## (C₄H₄N₂)(C₆H₂O₄Cl₂) (P1̄)
r²SCAN+rVV10 results
electric field gradient (EFG) Vzz at nitrogen nuclei: -9.15 ×10²¹ V/m²
N-site field-gradient asymmetry parameter: 0.47
magnitude of e²qQ/h at the N site: 4.52 MHz
N NQR frequency ν_NQR (highest line): 3.92 MHz
electric field gradient (EFG) Vzz at chlorine nuclei: 36.2 ×10²¹ V/m²
Cl-site field-gradient asymmetry parameter: 0.14

## KAgTcBr6 (P-31c)
r²SCAN+rVV10 results
electric field gradient (EFG) Vzz at potassium nuclei: -0.25 ×10²¹ V/m²
K-site field-gradient asymmetry parameter: 0.04
magnitude of e²qQ/h at the K site: 0.360 MHz
K NQR frequency ν_NQR (highest line): 0.180 MHz
electric field gradient (EFG) Vzz at silver nuclei: 1.75 ×10²¹ V/m²
Ag-site field-gradient asymmetry parameter: 0.00

## CrMn₃Se₆ (R3̄)
DFT (r2SCAN) results
electric field gradient (EFG) Vzz at chromium nuclei: -0.88 ×10²¹ V/m²
Cr-site field-gradient asymmetry parameter: 0.00
magnitude of e²qQ/h at the Cr site: 3.20 MHz
Cr NQR frequency ν_NQR (highest line): 1.60 MHz
electric field gradient (EFG) Vzz at selenium nuclei: 4.62 ×10²¹ V/m²
Se-site field-gradient asymmetry parameter: 0.99

## Au₄PdZn (C2/m)
DFT (r2SCAN) results
electric field gradient (EFG) Vzz at palladium nuclei: 3.59 ×10²¹ V/m²
Pd-site field-gradient asymmetry parameter: 0.54
magnitude of e²qQ/h at the Pd site: 57.3 MHz
Pd NQR frequency ν_NQR (highest line): 16.3 MHz
electric field gradient (EFG) Vzz at zinc nuclei: 1.32 ×10²¹ V/m²
Zn-site field-gradient asymmetry parameter: 0.64

## Y4In3 (R-3)
DFT (r2SCAN) results
electric field gradient (EFG) Vzz at indium nuclei: 6.11 ×10²¹ V/m²
In-site field-gradient asymmetry parameter: 0.65
magnitude of e²qQ/h at the In site: 114 MHz
In NQR frequency ν_NQR (highest line): 18.3 MHz

## AuZn₂Zr (Cmcm)
DFT (r2SCAN) results
electric field gradient (EFG) Vzz at zirconium nuclei: 2.55 ×10²¹ V/m²
Zr-site field-gradient asymmetry parameter: 0.99
magnitude of e²qQ/h at the Zr site: 10.8 MHz
Zr NQR frequency ν_NQR (highest line): 2.88 MHz
electric field gradient (EFG) Vzz at zinc nuclei: 1.46 ×10²¹ V/m²
Zn-site field-gradient asymmetry parameter: 0.28

## IrSbTi₆ (Pm3̄)
DFT (r2SCAN) results
electric field gradient (EFG) Vzz at titanium nuclei: -4.73 ×10²¹ V/m²
Ti-site field-gradient asymmetry parameter: 0.10
magnitude of e²qQ/h at the Ti site: 28.3 MHz
Ti NQR frequency ν_NQR (highest line): 6.05 MHz
electric field gradient (EFG) Vzz at antimony nuclei: 0.18 ×10²¹ V/m²
Sb-site field-gradient asymmetry parameter: 0.82

## AlFePd₆ (Cmmm)
DFT (r2SCAN) results
electric field gradient (EFG) Vzz at iron nuclei: 3.57 ×10²¹ V/m²
Fe-site field-gradient asymmetry parameter: 0.42
electric field gradient (EFG) Vzz at aluminum nuclei: 1.92 ×10²¹ V/m²
Al-site field-gradient asymmetry parameter: 0.17
magnitude of e²qQ/h at the Al site: 6.82 MHz
Al NQR frequency ν_NQR (highest line): 2.03 MHz

## BiGeO₅Yb (Pbca)
DFT (r2SCAN) results
electric field gradient (EFG) Vzz at bismuth nuclei: -51.0 ×10²¹ V/m²
Bi-site field-gradient asymmetry parameter: 0.11
magnitude of e²qQ/h at the Bi site: 520 MHz
Bi NQR frequency ν_NQR (highest line): 86.7 MHz
electric field gradient (EFG) Vzz at germanium nuclei: -3.85 ×10²¹ V/m²
Ge-site field-gradient asymmetry parameter: 0.82

## Al₃MnPt₄ (R3̄m)
DFT (r2SCAN) results
electric field gradient (EFG) Vzz at manganese nuclei: -0.57 ×10²¹ V/m²
Mn-site field-gradient asymmetry parameter: 0.00
magnitude of e²qQ/h at the Mn site: 4.54 MHz
Mn NQR frequency ν_NQR (highest line): 1.36 MHz

## Ga₉In₂Sn (P4/mmm)
DFT (r2SCAN) results
electric field gradient (EFG) Vzz at indium nuclei: -0.28 ×10²¹ V/m²
In-site field-gradient asymmetry parameter: 0.00
magnitude of e²qQ/h at the In site: 5.20 MHz
In NQR frequency ν_NQR (highest line): 0.867 MHz
electric field gradient (EFG) Vzz at tin nuclei: -0.84 ×10²¹ V/m²
Sn-site field-gradient asymmetry parameter: 0.00

## CaInPt₂ (P6₃/mmc)
DFT (r2SCAN) results
electric field gradient (EFG) Vzz at calcium nuclei: -1.67 ×10²¹ V/m²
Ca-site field-gradient asymmetry parameter: 0.00
magnitude of e²qQ/h at the Ca site: 1.65 MHz
Ca NQR frequency ν_NQR (highest line): 0.353 MHz
electric field gradient (EFG) Vzz at indium nuclei: 16.6 ×10²¹ V/m²
In-site field-gradient asymmetry parameter: 0.00

## Sr2CaO3 (Fddd)
DFT (r2SCAN) results
electric field gradient (EFG) Vzz at calcium nuclei: 0.55 ×10²¹ V/m²
Ca-site field-gradient asymmetry parameter: 0.06
magnitude of e²qQ/h at the Ca site: 0.546 MHz
Ca NQR frequency ν_NQR (highest line): 0.117 MHz

## CoAsO2Cl (P21/m)
r²SCAN+U results
electric field gradient (EFG) Vzz at cobalt nuclei: 6.78 ×10²¹ V/m²
Co-site field-gradient asymmetry parameter: 0.35
magnitude of e²qQ/h at the Co site: 68.9 MHz
Co NQR frequency ν_NQR (highest line): 14.6 MHz
electric field gradient (EFG) Vzz at arsenic nuclei: -24.4 ×10²¹ V/m²
As-site field-gradient asymmetry parameter: 0.45

## CaCoGe₂Mn (I4̄m2)
DFT (r2SCAN) results
electric field gradient (EFG) Vzz at calcium nuclei: -1.02 ×10²¹ V/m²
Ca-site field-gradient asymmetry parameter: 0.00
magnitude of e²qQ/h at the Ca site: 1.01 MHz
Ca NQR frequency ν_NQR (highest line): 0.217 MHz
electric field gradient (EFG) Vzz at manganese nuclei: 1.21 ×10²¹ V/m²
Mn-site field-gradient asymmetry parameter: 0.00

## AuGaPt₆ (P4/mmm)
DFT (r2SCAN) results
electric field gradient (EFG) Vzz at gallium nuclei: -1.56 ×10²¹ V/m²
Ga-site field-gradient asymmetry parameter: 0.00
magnitude of e²qQ/h at the Ga site: 6.46 MHz
Ga NQR frequency ν_NQR (highest line): 3.23 MHz